When MoSiC2 in #156 is calculated with GGA-PBEsol, the cell volume per atom is 11.5 Å³/atom.
We ran GGA-PBE on Ba3HfSn2O9 in P4/mmm and found that its electron effective mass m* is 0.23 m_0.
When Ga7BP8 in Pm is calculated with GGA-PBEsol, the lowest optical phonon frequency at Γ (imaginary shown as negative) is 76.49 cm⁻¹.
When GaInSSe in #187 is calculated with rVV10, the ΔE_f is -0.58 eV atom⁻¹.
We ran r2SCAN+D3(BJ)-ATM on Ga3InO6 in #148 and found that its ΔE_f is -2.01 eV atom⁻¹.
When NbP in I41md (+0.75% biaxial strain in the (100) plane) is calculated with GGA-PBE, the elastic strain energy is 1.835 meV/atom and the mean in-plane stress (negative in compression) is 2.330 GPa.
When Sn7Ge3Si6 in #6 ((010)-plane biaxial strain: +3%) is calculated with r²SCAN, the calculated band gap E_g is 0.00 eV.
When moschelite (mercurous iodide) (uniaxially strained by +0.75% along [100]) is calculated with r2SCAN+D3(BJ) (remark: doubtful), the harmonic average of the effective mass of holes over crystal directions is 0.583 m_0.